Calculated properties

formula & symmetry & system & method & remark & result \\
\hline
B-O hydrolysis step in the dissolution of borosilicate glass by liquid water (cluster model B(OH)$_{2}$-OSi(OH)$_{3}$) & - & 1 extra explicit H2O, pure water, associative mechanism & DLPNO-CCSD(T)/CBS//B3LYP-D4 plus ωB97M-V/SMD solvation & this method missed its lab check & Gibbs energy barrier at 25 °C (largest rise from the reactants or any minimum reached first) 91.8 kJ/mol; log10 of the Eyring rate per bond in s⁻¹ (25 °C, in pure water) -3.3 \\
anatase TiO$_{2}$ (I41/amd) containing 4.6×10²⁰ cm⁻³ substitutional Sn on Ti sites (1.56% site fraction) & - & periodically repeated neutral dopants, lattice constants fixed at the undoped r2SCAN values, no SOC & LAK on r2SCAN geometries & not checked against measurements & band velocity relative to the undoped band's (corrected for the array's band folding, conduction band, at the level that one electron per dopant would reach) 0.99; spectral weight kept by the unfolded band (conduction band, at the level that one electron per dopant would reach) 97 %; share of the band on Sn (conduction band, at the level that one electron per dopant would reach) 0.0 %; share of the band on the replaced atom before doping (conduction band, at the level that one electron per dopant would reach) 1.5 % \\
C & Fd-3m & Hg on C's site, charge 0, spin 1, about C2v symmetry, nucleus: C with 3 C at 1.49 to 1.50 Å and 1 Hg at 1.96 Å, with the most spin, mean of 2 alike & PBEsol on HSE06 geometries & - & isotropic ¹³C hyperfine coupling a 17.3 MHz; axial ¹³C hyperfine coupling b (A∥ = a + 2b) 22.7 MHz; net spin on the atom (in its Voronoi cell) 0.370 electrons \\
otherwise H-covered Si(110) & - & band of the bend of SiH bonded to three Si (4 modes per cell) beside the reacting site before the step BH3(g) → BH2* + H* (at two bonded surface atoms (bare Si and bare Si)), 1.3 nm² cell & rev-vdW-DF2 & - & harmonic wavenumber (intensity-weighted mean) 602 cm-1 \\
thermal ALD of Ru on Ru(10-11) from Ru(C2H5)Cp(CO)2, then O3, then H2 & - & doses: 10 Pa for 2 s then 100 Pa for 10 s then 100 Pa for 10 s, with 5 s purges & a mean-field microkinetic model on r2SCAN+rVV10//rev-vdW-DF2 (worse than guessing on published processes) & this model missed its lab check; the model has no sink for the precursor's carbon, so any that stays limits growth; saturation is unsure, as dense layers rebuild the surface & lowest temperature of the ALD window (scanned from 50 to 400 °C) 175 °C \\
HfAl$_{3}$ & I4/mmm, No. 139 & substrate-free layer, 0.94 nm thick, parallel to the (112) plane, D022-type, 4 atomic planes & PBEsol on rescaled r2SCAN geometries & not checked against measurements & excess energy over the bulk crystal (0 K) 0.379 eV/atom; excess energy per nominal surface area (0 K) 1.68 J/m² \\
Ti-doped t-Hf$_{0.5}$Zr$_{0.5}$O$_{2}$ (P42/nmc, 12.5% Ti on cation sites) & - & +2% biaxial strain relative to the polar phase's (111) plane, lowest-energy orientation for this phase, one Hf$_{14}$Zr$_{14}$Ti$_{4}$O$_{64}$ SQS cell & LDA & the same calculation in r2SCAN+rVV10 missed its lab check; the tetragonal cell is distorted, and is tetragonal only on average & energy relative to the polar Pca21 film 8.3 meV per formula unit \\
Pd2Si & P-62m & dissolved Os, rich limits set by the pure elements or spontaneous vacancies, ignoring other compounds & PBEsol on r2SCAN geometries & the same calculation in r2SCAN missed its lab check & equilibrium activation energy of diffusion by Pd vacancies, from its most stable site (Pd-rich) 3.14 eV; equilibrium activation energy of diffusion by Pd vacancies, from its most stable site (Si-rich) 1.99 eV \\
bare Ag(111) & - & reaction Ti(NMe2)4 → Ti(NMe2)3* + NMe2* (dissociative adsorption), 1.15 nm² cell & rev-vdW-DF2//r2SCAN+rVV10 & not checked against measurements & adsorption energy before reaction (negative if bound) -0.77 eV; reaction energy (from the separated reactants to the product) -0.03 eV \\
bare monoclinic-phase HfO$_{2}$ (001) substrate & - & surface Hf atom (bonded to 6 O, and to F of the adsorbate; 1.2 Å below the adsorbate-free surface's top heavy atom) beside reacted MoF6 (split into F4Mo (on Hf and O) and 2 × F (on Hf)), adsorbed at a surface density of 0.95 × 10¹⁴ per cm² & r2SCAN ΔSCF on r2SCAN+rVV10 geometries & its lab check passed, but had no case like this; the surface is metastable, as it has a lower form; its calibration, in a metal, may not carry over; other products may be lower; less sure for a transition metal in a compound & core-level Hf 4f7/2 binding energy (from the vacuum level of the adsorbate-free surface, calibrated to one measured line) 22.53 eV \\
a Si dangling bond (backed by three Si) with added O near the interface of Si2N2O on Si(001) & - & 1.0 Å into the Si from interface 2 & HSE06 & one site in one model; the passivant also bonds to other atoms & net spin moment (charge state -1) 0.00 μB; length of the O atom's shortest bond, to Si (charge state -1) 1.599 Å; intrinsic atomic orbital (IAO) charge of the O atom (charge state -1) -0.90 e \\
aqueous cleavage of the Si-N bond of Si(OSi(OH)3)(OH)2-NHSiH3 (a cluster model of nitride with silica on it) by OH⁻ with N(CH3)4⁺ & - & associative mechanism, 3 additional explicit waters, preformed etchant complex at 1 mol/L & ωB97M-V/SMD//B3LYP-D4 & this method missed its lab check & Gibbs energy of the reactant complex relative to the separated reactants (25 °C) -36.1 kJ/mol; Gibbs energy of the first transition state relative to the separated reactants (Si-O forms and H transfer, 25 °C) 12.3 kJ/mol; Gibbs energy of the first intermediate relative to the separated reactants (adduct, 25 °C) -8.4 kJ/mol; Gibbs energy of the second transition state relative to the separated reactants (H transfer, 25 °C) 17.3 kJ/mol; Gibbs energy of the second intermediate relative to the separated reactants (adduct, 25 °C) -6.0 kJ/mol; Gibbs energy of the product complex relative to the separated reactants (25 °C) -59.8 kJ/mol \\
amorphous oxide with a metal composition of In:Ga:Zn = 3:2:1 & - & In atom (bonded to 5 O at 2.10 to 2.39 Å), defect-free quenched configuration #8 & r2SCAN with semicore states & such values missed their lab check, which had only other elements; a learned potential made the glass & quadrupole coupling C_Q of ¹¹⁵In 170 MHz \\
amorphous Ga-Zn-O with Ga:Zn = 5:1 & - & O atom (bonded to 3 Ga at 1.85 to 1.89 Å) (the 2nd highest in coupling of 3 such), defect-free quenched configuration #6 & r2SCAN with semicore states & such values missed their lab check; a learned potential made the glass & quadrupole coupling C_Q of ¹⁷O 5.36 MHz \\
MoBr$_{4}$(g) + (10/3) SiH$_{3}$N(CH$_{3}$)$_{2}$(g) ⟶ MoSi$_{2}$(s) + (4/3) SiHBr$_{3}$(g) + (10/3) CH$_{3}$NCH$_{2}$(g) + 6 H$_{2}$(g) & - & - & rev-vdW-DF2 & this method missed its lab check, putting depositions too far uphill & electronic reaction energy 0.90 eV; reaction free energy with each gas at 1 bar (200 °C) -3.32 eV; reaction free energy with each gas at 1 bar (300 °C) -4.05 eV; reaction free energy with each gas at 1 bar (400 °C) -4.78 eV \\
CoSi$_{2}$ & Fm$\bar{3}$m, No. 225 & diffusion of interstitial phosphorus, P replacing Co at rest, the Co atom kicked out, gas reference PH$_{3}$ and H$_{2}$ at 1 bar each, dilute, no compounds formed & RPBE + harmonic transition-state theory on rescaled r2SCAN geometries and vibrations & not checked against measurements; reaching this path from the most stable site may cost more & log10 of the permeability in atoms/(m s) (100 °C) -25.8; log10 of the permeability in atoms/(m s) (400 °C) -3.9; log10 of the permeability in atoms/(m s) (800 °C) 6.4 \\
polar tetragonal (P4mm) PbTiO$_{3}$(001) slab between the (001) faces of two short-circuited platinum electrodes & - & 17 cation planes thick, ending in PbO, fcc Pt strained to fit the film, abrupt single-domain model, with Ba in place of all the outermost cations at its top interface, at the bottom electrode & PBEsol on r2SCAN+rVV10 geometries & the same calculation in r2SCAN+rVV10 missed its lab check; carriers spilled into the film in r2SCAN+rVV10, so barriers and fields reflect a pinned band edge, not the interface; includes any change in the interface's bonding & change in the electron barrier on polarization switching (pointing away from the electrode minus toward it) 0.22 eV \\
ordered Hf$_{0.5}$Zr$_{0.5}$O$_{2}$ & Pc, No. 7 & yttrium–nitrogen complex (Y$_\text{Hf}$–N$_\text{O}$), polar orthorhombic phase, Hf and Zr in alternate (001) planes, charge +3, spin 1/2, on the O site with 2 Hf and 1 Zr at a mean 2.11 Å, about C1 symmetry, nucleus: O with 1 N at 1.33 Å, 2 Zr at 2.24 to 2.27 Å and 1 Hf at 2.70 Å, 1.33 Å from the atom with the most spin & HSE06 & - & net p spin on the atom (in its PAW sphere) 0.168 electrons \\
a-InGaZnO$_{4}$ (6.9 OH/nm²) & - & band of the twist of CH2 bonded to C and N (mixed with the wag of CH2 bonded to C and N; the higher in wavenumber of 2 such; one mode per cell) at the reacting site before the step O-H* + O-SiH2(NEt2)* → (O)2SiH2* + HNEt2 (earlier: SiH2(NEt2)2 binds at O-H and loses NEt2 as HNEt2), A$_{cell}$ = 1.2 nm² & r2SCAN+rVV10 & not checked against measurements; one small patch, and a learned potential made the glass & infrared intensity (per cell, field normal to the surface) 0.1 km/mol \\
subsurface interstitial N under the stepped Rh(211) surface & - & 1.4 N atoms/nm², most stable site 2.15 to 4.3 Å deep & rev-vdW-DF2 & this method missed its lab check on pure metals & absorption energy (N taken from gaseous NH3 minus 3/2 H2, negative if exothermic) 2.43 eV; energy relative to N on the surface 2.36 eV \\
diamond-cubic Ge & Fd-3m & interstitial H, at the measured lattice, charge 0, spin 1/2, about D3d symmetry, nucleus: Ge with 4 Ge at 2.43 to 2.45 Å, 5.92 Å from the atom with the most spin, mean of 6 alike & r2SCAN on HSE06 geometries & this charge is never the stable one; probably depends on the cell's size; the isotropic part lacks core polarization & isotropic ⁷³Ge hyperfine coupling a -17.9 MHz; axial ⁷³Ge hyperfine coupling b (A∥ = a + 2b) -0.36 MHz \\
alpha-quartz SiO$_{2}$ & - & oxygen–germanium complex (O$_\text{i}$–Ge$_\text{Si}$), most stable geometry for each charge state & HSE06 & the supercell may bias an open shell's anisotropy; not checked against measurements & slope of the formation energy with tensile biaxial strain in the (001) plane (charge -1, Fermi level at the valence band top) -43 meV/%; slope of the formation energy with tensile strain under uniaxial stress along [100] (charge -1, Fermi level at the valence band top, minimum over orientations) -34 meV/%; slope of the formation energy with tensile strain under uniaxial stress along [100] (charge -1, Fermi level at the valence band top, maximum over orientations) -9 meV/% \\
a Ge dangling bond (backed by two Ge and one O) near the interface of Al2O3 on Ge(001) & - & 0.3 Å into the Ge from interface 2, the lower (001) face of Ge against Al2O3, total charge 0, reaction: Ge-H + H2O → Ge-OH + H2 & HSE06 + transition-state theory with a kT/h prefactor & one path at one site in one model; not checked against measurements & log10 of the zero-point-corrected forward rate per second (at 125 °C) -7.4; log10 of the zero-point-corrected forward rate per second (at 400 °C) 1.1; log10 of the zero-point-corrected reverse rate per second (at 125 °C) 3.4; log10 of the zero-point-corrected reverse rate per second (at 400 °C) 7.5 \\
diffusion of the pair of substitutional Ta and a vacancy on Al sites along the (211) twin boundary in θ-CuAl2 & - & - & PBEsol & not checked against measurements; a lower path may exist & migration barrier (along [01-1]) 1.41 eV; migration barrier (in the plane, perpendicular to [01-1]) 1.41 eV; migration barrier in the easiest direction minus the bulk's -0.06 eV; migration barrier in the easiest direction minus the bulk's, plus the segregation energy -0.52 eV \\
cristobalite-like GeSe$_{2}$ & I$\bar{4}$2d, No. 122 & germanium-site nickel (Ni$_\text{Ge}$) & HSE06 & this method missed its lab check on levels & zero phonon line (electron capture at charge -1) 1.25 eV; relaxation energy (electron capture at charge -1) 0.33 eV; mean phonon energy (electron capture at charge -1) 23 meV; lower bound on the Huang Rhys factor (electron capture at charge -1) 14.1; classical barrier to nonradiative capture (electron capture at charge -1) 0.65 eV; emission peak if radiative (electron capture at charge -1) 0.92 eV \\
c-In$_{2}$O$_{3}$ & - & indium-site potassium (K$_\text{In}$), In position of site symmetry S$_{6}$, defect charge -2 & r2SCAN + T-matrix & not checked against measurements; the defect's scattering is probably a little low; a charged defect's resonance can depend on the cell's size; rough, as an atom is too loosely held to be harmonic & lowest resonant phonon-scattering frequency (sharp or broad, from the scattering phase shifts) 2.1 THz \\
amorphous Ga-Zn-O with Ga:Zn = 1:2 & - & O atom (bonded to 3 Ga; 2.61 Å from the defect) at an O vacancy holding one H (charge -1; as H on metal; the missing O was bonded to 1 Ga and 2 Zn; nearest metals Zn at 1.5 Å, Ga at 1.6 Å, Zn at 1.9 Å, Ga at 3.2 Å and Zn at 3.2 Å) & r²SCAN & such values missed their lab check; a learned potential made the glass; metals trap two of the electrons, and in HSE06 such forms are almost never as stable as charge +1 & quadrupole coupling C_Q of ¹⁷O 5.04 MHz; field-gradient asymmetry η 0.42 \\
amorphous oxide with a metal composition of In:Ga:Zn = 4:2:3 & - & Zn atom (bonded to 4 O; 3.45 Å from the defect) at an O vacancy (charge 0; the missing O was bonded to 1 In, 1 Ga and 2 Zn; nearest metals Ga at 1.5 Å, Zn at 1.7 Å, Zn at 2.1 Å, In at 2.4 Å and Zn at 3.4 Å) & LAK on r2SCAN geometries & such values missed their lab check; a learned potential made the glass & quadrupole coupling C_Q of ⁶⁷Zn 7.0 MHz \\
beta-Ga2O3 & C2/m & Se on O's site, on the O site with 3 Ga neighbours at a mean 1.91 Å, net spin 0 μB at charge +4 and 1 μB at charge +3, in a metastable form at charge +4 & r²SCAN & it has rearranged away from the named sites; one charge is never the lowest (negative U); an unsure charge correction & mass-weighted displacement ΔQ between the charge states (+4/+3) 5.34 amu^½ Å; largest displacement of an atom between the charge states (+4/+3) 0.45 Å \\
ordered Sc$_{0.125}$Al$_{0.875}$N & Cm, No. 8 & argon interstitial (Ar$_\text{i}$), alloy with an ordered atomic arrangement & DD-RSH-CAM & the carriers may be the host's own; a lower state may be missing; the guest may have taken a host atom's site; not converged with the cell's size; this method missed its lab check & transition level above valence band (+3/+2) 1.90 eV; transition level below conduction band (+3/+2) 4.11 eV \\
monoclinic ZrO$_{2}$ & P2$_{1}$/c, No. 14 & zirconium-site cobalt (Co$_\text{Zr}$), charge -1, spin 2, about C1 symmetry, nucleus: Zr with 7 O at 2.05 to 2.29 Å, 3.82 Å from the atom with the most spin & HSE06 & hardly checked against measurements for such a metal; the isotropic part is numerically unsure by about 3 MHz; the isotropic part lacks core polarization & principal ⁹¹Zr hyperfine value (smallest in size) -4.58 MHz; principal ⁹¹Zr hyperfine value (middle in size) -4.64 MHz; principal ⁹¹Zr hyperfine value (largest in size) -6.74 MHz \\
(0001) face of 4H-SiC fully covered with OH, one on each surface Si atom & - & ordered monolayer of the silanetriol C7H10O3Si (O-H* + R-Si(OH)3 → O-Si(OH)2R* + H2O, R = benzyl), 2-molecule cell, 3.49 molecules/nm² & r2SCAN+rVV10 on rev-vdW-DF2 geometries & this kind of calculation missed its lab check; on the hexagonally stacked one of this polytype's two terraces; such changes were mostly too negative; the silanes aren't cross-linked; the uncoated slab has two close forms, which differ in work function & change in work function on coating (the step in the vacuum level, with no band bending) 0.69 eV \\